DFT results

formula  case  method  remark  adsorption energy for molecular (undissociated) adsorption, negative if favorable [eV]
amorphous SiO2 with 4.1 OH/nm²  Mo(CO)6 adsorbed on a full inhibitor layer of butylphosphonic acid (bound by BuPO3H2 + OH* → PC4H10O3* + H2O; 3.4 per nm²), 1.45 nm² supercell  optB88-vdW//r2SCAN+rVV10  not checked against measurements; one patch of a glass that a learned potential made; the slab has a lower form  -1.02
amorphous Si3N4 film surface with NH2 and NH site densities of 4.3 and 4.3 nm⁻², respectively  WF6 adsorbed, 1.16 nm² supercell  r2SCAN+rVV10  not checked against measurements; one patch of a glass that a learned potential made; the adsorbed molecule has a nearly broken bond; the slab has a lower form  -1.37
bare Ru(0001)  bis(cyclopentadienyl)ruthenium adsorbed on a full inhibitor layer of butanethiol (bound by BuSH → C4H9S* + ½ H2; 5.7 per nm²), less one molecule per cell,, 1.57 nm² cell  r2SCAN+rVV10  not checked against measurements  -0.58
clean W(110)  HfCl4 adsorbed on a full inhibitor layer of 1,3-diisopropylimidazol-2-ylidene (bound by IiPr → C9H15N2* + ½ H2; 1.3 per nm²), less one molecule per cell,, 1.48 nm² supercell  r2SCAN+rVV10  not checked against measurements  -3.27
TiN (100), bare  MoO2Cl2 adsorbed on a full inhibitor layer of HCOOH (bound by HCOOH → CHO2* + ½ H2; 5.6 per nm²), 1.78 nm² supercell  optB88-vdW//r2SCAN+rVV10  not checked against measurements  -0.62